DFT results

Zr3Al (Pm-3m), O interstitial adjacent to a Zr vacancy / DFT-PBEsol (remark: not checked against measurements) / relative formation energy of O (most stable site = 0) under extreme Zr-rich conditions, at which a native defect forms at no energy cost: 1.93 eV / relative formation energy of O (most stable site = 0) under extreme Al-rich conditions, at which a native defect forms at no energy cost: 1.50 eV / ΔEf relative to the most stable O site (midpoint chemical potentials): 1.71 eV
Al2Ti (Cmmm), O interstitial adjacent to an Al vacancy, Al vacancy on the 2d site, a < b / DFT-PBEsol (remark: not checked against measurements) / relative formation energy of O (most stable site = 0) under extreme Al-rich conditions, at which a native defect forms at no energy cost: 1.35 eV / relative formation energy of O (most stable site = 0) under extreme Ti-rich conditions, at which a native defect forms at no energy cost: 0.62 eV / ΔEf relative to the most stable O site (midpoint chemical potentials): 0.98 eV